Simulation summary

compound, symmetry, system, functional, remark, result
a-Si3N4 surface at coverages of 4.3 nm⁻² for NH2 and 4.3 nm⁻² for NH, -, "etch step (*N)3Si(NH2) + HF(g) + H2O(g) → (*N)2SiF(NH2) + *NH + H2O(g) (HF breaking the Si-N back bond, with H2O as the proton's relay), at the Si that starts bonded to N at 1.73, N at 1.73, N at 1.79 and N at 1.79 Å, whose 1.79 Å bond breaks, 1.16 nm² cell", r2SCAN+rVV10, "not checked against measurements; one patch of a glass that a learned potential made; one site of one small amorphous model; the product has a lower form; the surface is metastable, as it has a lower form", "reaction energy (from the separated reactants to the separated products, at the best site found) -2.14 eV"
a-InGaZnO (In:Ga:Zn = 1:4:1), -, "O atom (bonded to 2 In and 2 Ga; 3.36 Å from the defect) at an O vacancy (charge +2; the missing O was bonded to 3 In and 1 Ga; nearest metals In at 2.4 Å, In at 2.5 Å, In at 2.5 Å, Ga at 2.5 Å and Ga at 3.2 Å)", r²SCAN, "not checked against measurements; a learned potential made the glass; includes a lasting rearrangement of the glass; without the cell's charged background, about 0.2 eV higher per unit of positive charge; with the core hole its sign may differ", initial-state O 1s binding-energy shift (relative to its element's mean in the defect-free film) 0.48 eV; initial-state O 1s binding-energy shift (relative to the same atom without the defect) -0.20 eV
HCOOH adsorbed on the Mo(110) surface precovered with 6.2 × 10^14 O atoms/cm², -, 1.12 nm² cell, RPBE//rev-vdW-DF2, the same calculation in rev-vdW-DF2 missed its lab check on clean surfaces, adsorption energy (negative if bound) -0.18 eV; change in adsorption energy from the clean surface (positive if weaker) 0.49 eV
IrCl3 adsorbed on the Ir(111) surface precovered with 7.8 × 10^14 CO/cm², -, 1.03 nm² cell, optB88-vdW//rev-vdW-DF2, "the same calculation in rev-vdW-DF2 missed its lab check on clean surfaces; the layer rearranges into a higher form than its reference, and a lower one may exist", adsorption energy (negative if bound) -3.29 eV
"S transport along the coincidence interface of Ir(111) with α-Al2O3(0001), Al-terminated", -, "matched at 3:1 surface cells, rotated by 30°, Al2O3 strained by -1.1% and -1.1%", r²SCAN, this method missed its lab check; an idealized interface; the cell's two interfaces act on each other across the thin layer, energy of the substitutional S above the most stable state of S there 0.00 eV; energy of the pair of substitutional S and a vacancy on Ir sites above the most stable state of S there 0.13 eV; energy of the S interstitial or interstitialcy above the most stable state of S there 1.34 eV
"hydroxylated monoclinic HfO2(-111) with 2.3 terminal OH and 2.3 bridging OH per nm², after 4.6 exchanges per nm² of OH for Cl", -, "one impact of a neutral 25 eV Ar atom, incident along the normal, on a line that passes 0.71 Å from Cl 1.5 Å above the top and 0.86 Å from Hf 0.8 Å below the top, slab at 0 K", r2SCAN+rVV10 on r2SCAN geometries, "not checked against measurements; an atom too slow to escape was removed all the same; one trajectory, not a mean", "lasting energy change (of the relaxed slab and whatever left it, at rest, over the untouched slab and the free projectile) 5.36 eV"
rhombohedral indium gallium zinc oxide, R3m, "substitutional Pt impurity at the Ga site (PtGa), ordered model, neutral, 1 unpaired electron", r²SCAN, -, displacement of Pt from the lattice site 0.25 Å
single indium adatom at a close-packed step of Pt(100), -, -, transition-state theory on RPBE with r2SCAN+rVV10's prefactor, "the same calculation in r2SCAN+rVV10 missed its lab check on barriers; the prefactor is assumed, and may be tenfold off", rate per path of descending the step by exchange (25 °C) 0.13 s⁻¹; rate per path of descending the step by exchange (100 °C) 69 s⁻¹; rate per path of descending the step by exchange (250 °C) 83000 s⁻¹; rate per path of descending the step by exchange (400 °C) 4.3e+06 s⁻¹
cubic rhodium, Fm-3m, "(111) cleavage through a layer of substitutional La on Rh sites, 4.0 La per nm² or 1 per 4 primitive cells of the plane, neutral cell, cut between atomic planes 2.19 Å apart, with La in the crystal before cleaving", r²SCAN, r2SCAN probably overstates the clean faces' magnetism, Bader charge of La 1.23 e; shortest La-Rh distance 2.687 Å; expansion normal to the sheet 0.34 Å
a-InGaZnO (In:Ga:Zn = 2:3:1), -, "In atom (bonded to 5 O; 3.35 Å from the defect) at interstitial H (charge +1; as a hydroxyl; nearest metals Ga at 2.5 Å, In at 2.6 Å, In at 2.6 Å, In at 2.8 Å and Zn at 3.2 Å)", LAK on r2SCAN geometries, "such values missed their lab check, which had only other elements; a learned potential made the glass; includes a lasting rearrangement of the glass", quadrupole coupling C_Q of ¹¹⁵In 255 MHz
β-Ga2O3, C2/m, "K on Ga's site, octahedral Ga site, charge -2, no free-carrier scattering, 1e20 defects/cm³", r2SCAN + T-matrix and Boltzmann transport, this method missed its lab check on dopants that give free carriers, mean phonon-defect scattering rate from the mass change alone (1.5 THz) 0.077 ns⁻¹; mean phonon-defect scattering rate from the mass change alone (2 THz) 0.27 ns⁻¹; mean phonon-defect scattering rate from the mass change alone (3 THz) 1.2 ns⁻¹; mean phonon-defect scattering rate from the mass change alone (4 THz) 7.6 ns⁻¹; mean phonon-defect scattering rate from the mass change alone (6 THz) 23 ns⁻¹
low-cristobalite SiO2 (101) facet terminated by single silanols at 4.9/nm², -, "N atom (in C6H17N3Zr; bonded to 2 C and Zr; N-C 1.44 to 1.45 Å, N-Zr 2.04 Å; one of 2 alike) of the adsorbed product of the step O-Zr(NMe2)3* + H → O-Zr(NMe2)2(NMeCH2)* + H2 (earlier: Zr(NMe2)4 binds at O-H and loses NMe2 as HNMe2), coverage 0.61 per nm²", r2SCAN ΔSCF on r2SCAN+rVV10 geometries, not checked against measurements; the product may have lower forms, core-level N 1s binding-energy shift (relative to N bonded to 2 C and Zr in gaseous Zr(NMe2)4) 0.25 eV; initial-state part of the N 1s shift (relative to N bonded to 2 C and Zr in gaseous Zr(NMe2)4) 0.80 eV; final-state (screening) part of the N 1s shift (relative to N bonded to 2 C and Zr in gaseous Zr(NMe2)4) -0.55 eV
perovskite-type BaZrO3 in which scandium replaces 1 of the zirconium atoms and fluorine replaces 1 of the oxygen atoms in 8 formula units, -, "lowest arrangement found, stress-free, space group Pm", r2SCAN+rVV10, not checked against measurements; its symmetry isn't settled, effective coordination number of Zr 6; largest displacement of Zr from its ideal site 0.12 Å; mean bond length of Sc 2.093 Å; shortest bond of Sc 2.030 Å; effective coordination number of Sc 5.9; largest displacement of Sc from its ideal site 0.08 Å
reaction Ru(acac)2(CO)2* → Ru(CH3C(O)CHC(CH2)O)(acac)(CO)2* + H* on Ru(0001) precovered with 5.0 O per nm², -, "1.59 nm² cell, acac: acetylacetonate", harmonic transition-state theory on optB88-vdW//rev-vdW-DF2, "the same calculation in rev-vdW-DF2 missed its lab check on clean surfaces' barriers; any barrier to entering the layer is left out; may be too fast, as any rise to the separated fragments isn't counted", "log10 of the reaction probability per collision from the gas (300 °C, if the layer doesn't block it) 0.0"
orthorhombic Au3Hf, Pmmn, with the a axis shorter than b, RPBE, not checked against measurements, electron-phonon coupling constant λ 0.381; transport electron-phonon coupling constant λ_tr (along a) 0.384; transport electron-phonon coupling constant λ_tr (along b) 0.422; transport electron-phonon coupling constant λ_tr (along c) 0.400; logarithmic average phonon energy ω_log 8.56 meV
indium phosphide, -, "C–P complex (CP–PIn), charge 0, spin 1/2, about Cs symmetry", r2SCAN on HSE06 geometries, -, net spin on all the C atoms 0.06 electrons; net spin on all the In atoms 0.18 electrons; net spin on all the P atoms 0.77 electrons
c-[CCH(O)CHCHCH]* + O* → c-[C(O)CCHCHCH]* + OH* on Cu(111), -, -, optB88-vdW//rev-vdW-DF2, the same calculation in rev-vdW-DF2 missed its lab check, activation barrier from the separately adsorbed reactants 0.62 eV
bare (1-102) surface of α-Al2O3, -, "ordered monolayer of the thiol C18H38S (R-SH → RS* + H*, R = octadecyl, H* on a surface anion), 2.74 molecules per nm², 2 per cell", optB88-vdW on rev-vdW-DF2 geometries, not checked against measurements, "reaction energy per molecule (from the uncoated surface and the gas, negative if favourable) -3.41 eV"
N vacancy near the interface of Si3N4 on the polar faces of Al0.25Ga0.75N, -, "5.0 Å into the amorphous Si3N4 from interface 1, the metal face, (0001), of Al0.25Ga0.75N against Si3N4, at a site bonded to 3 Si", HISS, one site in one model; a metastable level in HSE06; includes a wider rearrangement of the stack; the carrier is trapped on other atoms nearby; the same calculation in HSE06 missed its lab check, transition level above valence band of Al0.25Ga0.75N (+2/+1) 1.19 eV
gallium arsenide, -, "Sn–vacancy complex (SnGa–VAs), charge +1, spin 1/2, about Cs symmetry, nucleus: As with 4 Ga at 2.44 to 2.50 Å, 2.5 Å from the atom with the most spin", HSE, this charge is never the stable one; the isotropic part lacks core polarization; in a test radical the isotropic part was over 25% off the all-electron value, isotropic ⁷⁵As hyperfine coupling a 122 MHz; axial ⁷⁵As hyperfine coupling b (A∥ = a + 2b) 14.0 MHz
interstitial O near the interface of HfO2/SiO2 on Si0.75Ge0.25(001) strained to Si, -, "0.0 Å into the Si0.75Ge0.25 from interface 1, the upper (001) face of Si0.75Ge0.25 against SiO2, bonded to 2 Si at charge 0, bonded to 2 Si at charge -2", r²SCAN, one site in one model; one charge is only metastable; its rebonding leaves an atom further out short of a bond; not converged with the cell's size; the same calculation in HSE06 missed its lab check, transition level above valence band of Si0.75Ge0.25 (-1/-2) 0.77 eV
I adatom on Si-terminated tetragonal WSi2(112) at an initial O coverage of 14.5 nm⁻², -, 1.24 nm² cell, RPBE//rev-vdW-DF2, the same calculation in rev-vdW-DF2 missed its lab check on clean surfaces; the surface itself rearranges; the layer rearranges into a lower form than its reference; may include a further rebuilding of the surface, adsorption energy (negative if bound) -1.19 eV; change in adsorption energy from the clean surface (positive if weaker) 1.16 eV
LiF (100) surface, -, "ligand transfer F* + Si(CH3)3(OCH3) → OCH3* + SiF(CH3)3, which hands OCH3 to a top Li atom (originally bonded to 5 F), 1.18 nm² cell", ωB97M-V//r2SCAN+rVV10, not checked against measurements; a surface atom is also pulled from its site, "reaction energy (from the separated reactants to the adsorbed products, before desorption) 1.54 eV"
amorphous In-Ga mixed oxide with a molar In-to-Ga ratio of 1:2, -, "O atom (bonded to 1 In and 2 Ga; 3.90 Å from the defect) at interstitial H (charge +1; as a hydroxyl; nearest metals Ga at 2.2 Å, Ga at 2.4 Å, Ga at 2.7 Å, Ga at 2.7 Å and Ga at 2.8 Å)", HSE06 on r2SCAN geometries, such values missed their lab check; a learned potential made the glass; includes a lasting rearrangement of the glass, quadrupole coupling C_Q of ¹⁷O 5.78 MHz